DFT results

Q: What does non-spin-polarized r²SCAN+rVV10//rev-vdW-DF2 in VASP give for Ru(CH2CHCH2)(ads) → Ru(ads) + CH2CHCH2(ads) on Ru(0001) (remark: the same calculation in rev-vdW-DF2 missed its lab check; these minima needn't be the lowest)?
A: The forward energy barrier measured from the nearest reactant-side minimum along the reaction path is 0.137 eV and the ETS − E(local minimum just after the TS) is -0.007 eV.

Task: estimate the PBE0-D3(BJ) result for the gas-phase reaction Ga(iPr)3 + NH3 → Ga(iPr)2(NH2) + C3H8 (remark: not checked against measurements; the barrier from the reactants' complex may be much higher).
Answer: ΔH‡ (298 K), one step, relative to separated reactants 48.7 kJ/mol and entropy of the transition state relative to the separated reactants at 298 K and 1 bar, single step -154 J/(mol K)

Q: What does HSE06 hybrid DFT give for wurtzite AlN with 16.7% Mg and 16.7% Sn on the cation sublattice (zero stress, single Al32Mg8Sn8N48 SQS, monodomain state) (remark: not checked against measurements)?
A: The elastic tensor component C11 is 332 GPa, the elastic tensor component C12 is 125 GPa, the elastic tensor component C13 is 100 GPa, the elastic tensor component C33 is 310 GPa and the elastic tensor component C44 is 97 GPa.

Q: What does ωB97X-D3(BJ) give for the gas-phase reaction Si(CH3)2(N(CH3)2)2 + Si(O)(OSiH3)2 → Si(CH3)2(N(CH3)2)(OSi(OSiH3)2(N(CH3)2)) (second reactant: a molecular model of a silanone, which is an Si=O; surface modeled: silica)?
A: The ΔS_rxn at 298 K and 1 bar is -208.1 J/(mol K) and the ΔZPE of reaction is 10.7 kJ/mol.

Q: What does r²SCAN-D4/SMD//B3LYP-D4 with 12 explicit outer waters give for [TiO(HPO4)(H2O)4] = [Ti(HPO4)(OH)3(H2O)2]⁻ + H⁺ in aqueous solution (ligand, in any protonation state: phosphate) (remark: the same calculation in ωB97M-V/SMD missed its lab check; the method's mean absolute error on like measurements is 2.6 log units)?
A: The acid dissociation exponent at 25 °C is -0.4.

Task: estimate the HSE06 on r²SCAN+rVV10 geometries result for a bilayer of MoSSe (S-Mo-Se from the bottom) on MoSSe (Se-Mo-S from the bottom) in AbA BcB stacking (sites lettered from the bottom, anions in capitals, in an applied vertical field D/ε0, positive upward, atoms held fixed) (remark: not checked against measurements).
Answer: theoretical band-gap energy at -2 V/nm 1.359 eV, theoretical band-gap energy at 0 V/nm 1.417 eV and theoretical band-gap energy at 2 V/nm 1.292 eV

Q: What does ωB97M-V//ωB97X-D3(BJ) give for CI4 → CI3 + I (gas phase) (remark: not checked against measurements)?
A: The energy required to break the bond at T = 0 K is 1.54 eV.

Task: estimate the r²SCAN+rVV10 result for a surface Cu atom (bonded to 9 Cu, and to S of the adsorbate; level with the adsorbate-free surface's top heavy atom; one of 3 alike) beside adsorbed atomic S on bare Cu(111) (coverage 1.14 per nm²).
Answer: shortest Cu-Cu bond distance 2.47 Å, Cu-Cu bond length (max) 2.66 Å and bond length between surface Cu and adsorbate S 2.21 Å

Task: estimate the PW6B95-D3(BJ)//ωB97X-D3(BJ) result for the gas-phase protolysis Ir(CH2CHCH2)(CO)3 + CH3OH → Ir(CH3O)(CO)3 + CH3CHCH2 (remark: the same calculation in ωB97M-V missed its lab check on transition metals' reaction enthalpies).
Answer: heat of reaction ΔH at 298 K 26.5 kJ/mol

Task: estimate the ωB97M-V//ωB97X-D3(BJ) result for gaseous AlCpH (name: (cyclopentadienyl)hydridoaluminium).
Answer: Al 3p character of the excess-electron orbital in the rearranged anion 40 %, Al 3s character of the excess-electron orbital in the rearranged anion 39 %, H 1s character of the excess-electron orbital in the rearranged anion 16 % and root-mean-square radius of the orbital occupied by the excess electron in the rearranged anion 2.0 Å

Q: What does PBE0-D3(BJ)//ωB97X-D3(BJ) give for the gas-phase electron-impact dissociative ionization RuF(CO)4 + e⁻ → CO⁺ + RuF(CO)3 + 2e⁻ (remark: not checked against measurements)?
A: The minimum energy thermochemically required for the reaction at 0 K is 15.05 eV.

Task: estimate the HSE06 on r²SCAN geometries result for a Ga atom (neighbours O at 1.83, 1.85, 1.90 and 1.90 Å; nearest metal Zn at 3.01 Å; 4.36 Å from the defect) at an O vacancy (charge +1; the missing O was bonded to 2 In, 1 Ga and 1 Zn; nearest metals In at 2.0 Å, Zn at 2.2 Å, Ga at 2.3 Å, In at 2.8 Å and Zn at 3.2 Å) in amorphous InGaZnO4 (remark: a learned potential made the glass; it may ionize in a larger cell; this form is never the stable one in HSE06).
Answer: s-like net spin within the atom's PAW radius 0.007 electrons, p-orbital spin population in the atom's PAW sphere 0.006 electrons and d-projected spin population within the atomic PAW sphere 0.001 electrons

Task: estimate the r²SCAN+rVV10 result for an Ni adatom on a free-standing 1H-MoS2 monolayer with a single top-side S vacancy, biaxially stretched by 2% (relaxed adsorption geometry, approach from above, periodic sheet of 80 atoms).
Answer: highest occupied eigenvalue aligned to the electrostatic vacuum potential on the atom's side -5.85 eV and LUMO energy relative to the vacuum level on the atom's side -4.78 eV

Task: estimate the transition-state theory on optB88-vdW//r²SCAN+rVV10 (no better than guessing on published processes) result for the initial uptake of bis(tert-butylimido)bis(dimethylamido)molybdenum with no inhibitor on bare Mo(110) versus hydroxylated monoclinic ZrO2(-111), with 4.5 bridging OH per nm² (at 10 Pa precursor) (remark: r2SCAN+rVV10 missed its lab check on sticking probabilities; first steps on ideal surfaces, not a film's selectivity; this approach missed its lab check on selectivity; uptake on Mo(110) may be too high).
Answer: log10[uptake rate on Mo(110) / uptake rate on ZrO2] at 150 °C 0.0, log10[uptake rate on Mo(110) / uptake rate on ZrO2] at 250 °C 0.0 and log10[uptake rate on Mo(110) / uptake rate on ZrO2] at 350 °C 0.2

Task: estimate the r2SCAN meta-GGA result for an O atom (bonded to 3 Ga; 3.58 Å from the defect) at interstitial H (charge +1; as a hydroxyl; nearest metals Ga at 2.4 Å, Ga at 2.4 Å, Zn at 2.4 Å, Ga at 2.7 Å and Zn at 2.9 Å) in amorphous mixed oxide of indium, gallium and zinc in the atomic proportions 1:2:1 (remark: not checked against measurements; a learned potential made the glass; without the cell's charged background, about 0.2 eV higher per unit of positive charge; with the core hole its sign may differ).
Answer: O 1s BE shift (initial state only) vs. mean O BE of the defect-free film 0.10 eV and initial-state O 1s core-level shift (CLS) from the same atom's binding energy in the pristine structure 0.23 eV

Task: estimate the rev-vdW-DF2//r²SCAN+rVV10 result for the reaction O-H* + O-SiPh(OMe)2* → (O)2SiPh(OMe)* + MeOH (later ligand exchange; following O-H* + SiPh(OMe)3 → O-SiPh(OMe)2* + MeOH; the grafted Si is bonded to one O of the surface) on amorphous SiO2 with 4.1 OH/nm² (A = 1.45 nm² per surface cell) (remark: r2SCAN+rVV10 missed its lab check on barriers; a lower path may exist; may be largely strain; one patch of a glass that a learned potential made).
Answer: forward activation energy 1.70 eV and ΔE‡_rev (adsorbed products) 0.75 eV

Q: What does PBE0-D3(BJ)//ωB97X-D3(BJ) give for gaseous TiClBr3 (name: tribromochlorotitanium)?
A: The vertical ionization potential is 10.41 eV.

Q: What does TASK on r²SCAN+rVV10 geometries give for a shorted capacitor of wurtzite Al0.67Sc0.33N (0001) between N-ended NbN(111) electrodes (8 cation planes thick, ordered alloy with zigzag chains of the rarer cation, rock-salt NbN strained to fit the film, abrupt single-domain model) (remark: the same calculation in r2SCAN+rVV10 missed its lab check; the electrode is strained by up to 5.0%; an electrode reconstructed; includes any change in the interface's bonding)?
A: The ferroelectric modulation of the electron barrier height (polarisation away from minus towards the electrode) is 0.10 eV.

Task: estimate the PBEsol + Boltzmann transport with a constant mean free path result for tetragonal Ta4N5 in I4/m (DFT-r2SCAN optimised crystal structure) (remark: the same calculation in r2SCAN missed its lab check; so anisotropic that a polycrystal's value can lie far from the mean).
Answer: effective carrier density derived from the magnitude of the averaged Hall coefficient at 295 K 1.15 ×10²² cm⁻³

Q: What does B2GP-PLYP-D3(BJ)//ωB97X-D3(BJ) give for the electron-attachment-induced fragmentation of vapor-phase SF3Cl into SF2Cl⁻ and neutral F (remark: not checked against measurements)?
A: The minimum energy thermochemically required for the reaction at 0 K is 0.16 eV.

Q: What does CCSD(T)//PBE0-D3(BJ) give for the gas-phase reaction WI → W + I (remark: a ground state's spin is unsure)?
A: The bond dissociation energy at 298 K (as an enthalpy) is 275.6 kJ/mol.

Q: What does ωB97X-D3(BJ) give for the gas-phase reaction SiCl(CH3)3 + Si(NH2)(OSiH3)3 → Si(CH3)3(NH2) + SiCl(OSiH3)3 (second reactant: a molecular model of an amino group on oxide; surface modeled: silicon oxynitride)?
A: The relative entropy ΔS of the singlet TS in step 1 of 2 at 298 K and 1 bar (separated reactants as zero) is -231.5 J/(mol K) and the vibrational zero-point term in H(TS) − H(separated reactants) for elementary step 1 of 2 along the singlet route is 13.8 kJ/mol.

Task: estimate the optB86b-vdW result for a rhombohedral-stacked MoSe2 bilayer in the AbA BcB configuration (layers pressed together at 0.5 GPa, registry given from bottom to top, anions as capital letters) (remark: not checked against measurements).
Answer: E_VBM − E_vac (top side) -5.298 eV and EC − E_vac,top -4.146 eV

Q: What does r2SCAN meta-GGA give for a Zn atom (bonded to 4 O; 3.43 Å from the defect) at an O vacancy holding two H (charge 0; as two H on metals; the missing O was bonded to 3 In and 1 Zn; nearest metals In at 2.1 Å, Zn at 2.1 Å, In at 2.2 Å, In at 2.6 Å and Zn at 2.9 Å) in amorphous In-Zn-O with In:Zn = 1:3 (remark: not checked against measurements; a learned potential made the glass; with the core hole its sign may differ)?
A: The Zn 1s BE shift (initial state only) vs. mean Zn BE of the defect-free film is -0.42 eV and the initial-state Zn 1s core-level shift (CLS) from the same atom's binding energy in the pristine structure is -0.19 eV.